Simulation summary

- Zn$_3$Au$_2$Rh (space group P4/mmm, tetragonal): PET-OMAD-S (machine-learned potential) G$_{Hill}$ 36.25 GPa, aggregate Young's modulus Y (VRH) 100.4 GPa, single-crystal elastic constant C11 173.9 GPa, single-crystal elastic constant C12 131.9 GPa, single-crystal elastic constant C13 134.9 GPa, single-crystal elastic constant C33 155.0 GPa
- NbFrF$_6$(11$\bar{2}$0) surface (space group R$\bar{3}$, rhombohedral), 4.1-Å-thick slab: r2SCAN (remark: doubtful: this method may have relaxed the cell to another structure than the given one) γ$_{surf}$ 0.12 J/m2
- ordered GeSe$_{0.5}$Te$_{0.5}$(010) surface (space group Cm, monoclinic), 10.1-Å-thick slab: LAK CBM depth below vacuum 4.01 eV
- AuNi$_3$O (space group Pm$\bar{3}$m, cubic), Ga on the Au site, 1-in-7 replacement: LDA N(E) within ~0.4 eV of E$_F$ 1.241 states/eV per atom
- BaCoS2O8 (space group C2/m), neutral O vacancy (site 3 of 3), 36-atom cell: PBEsol+DMFT largest long-lived d-shell local moment in the paramagnetic state 2.897 μ_B, maximum short-time (τ = 0) d-shell moment 2.918 μ_B
- Cu$_2$Nb(100) surface (space group I4/mmm, tetragonal), 5.4-Å-thick slab: r2SCAN WF 4.31 eV
- HgCd$_2$O$_3$(11$\bar{2}$0) surface (space group R$\bar{3}$m, rhombohedral), 6.8-Å-thick slab: r2SCAN+rVV10 γ$_{surf}$ 0.93 J/m2
- Fe$_2$CaSi$_2$ (space group I4/mmm, tetragonal): MACE-MPA-0 (machine-learned potential) mean atomic volume 15.3 Å³ per atom